Calculated properties

HSE06 gives a defect pair of Si on the Ga site and Fe on the Ga site (Si_Ga–Fe_Ga) in wurtzite GaN (P6₃mc) (charge +1, spin 5/2, about C1 symmetry, nucleus: Ga with 4 N at 1.94 to 1.96 Å, 3.18 Å from the atom with the most spin) (remark: the isotropic part lacks core polarization) an A_iso(⁶⁹Ga) of 6.05 MHz and a dipolar hyperfine coupling T(⁶⁹Ga) (A∥ = A_iso + 2T) of 1.07 MHz.

r²SCAN on HSE06 geometries gives a defect pair of Zr on the Ga site and Ca on the Ga site (Zr_Ga–Ca_Ga) in beta-Ga₂O₃ (C2/m) (charge +1, spin 1/2, on the Ga site with 6 O at a mean 2.00 Å and the Ga site with 6 O at a mean 2.00 Å, about C1 symmetry, nucleus: Ga with 6 O at 1.93 to 2.07 Å, 2.07 Å from the atom with the most spin) (remark: the isotropic part lacks core polarization; in a test radical the isotropic part was over 25% off the all-electron value) an A_iso(⁶⁹Ga) of -43.6 MHz and a dipolar hyperfine coupling T(⁶⁹Ga) (A∥ = A_iso + 2T) of -0.63 MHz.

HSE06 gives As on Ga's site next to Ga on As's site in zinc-blende GaAs (F-43m) (charge -1, spin 1/2, about C3v symmetry, nucleus: Ga with 4 As at 2.45 to 2.46 Å, 6.11 Å from the atom with the most spin, mean of 6 alike) (remark: this charge is never the stable one; the isotropic part lacks core polarization) an A_iso(⁶⁹Ga) of 66.6 MHz and a dipolar hyperfine coupling T(⁶⁹Ga) (A∥ = A_iso + 2T) of 1.65 MHz.

DD-PBE0 on HSE06 geometries predicts that a defect pair of a Ga-site vacancy and O on the P site (V_Ga–O_P) in zinc-blende GaP (charge 0, spin 1, about C3v symmetry, nucleus: Ga with 4 P at 2.36 to 2.37 Å, 4.6 Å from the atom with the most spin, mean of 6 alike) (remark: the isotropic part lacks core polarization) has an A_iso(⁶⁹Ga) of -4.37 MHz and a dipolar hyperfine coupling T(⁶⁹Ga) (A∥ = A_iso + 2T) of -0.12 MHz.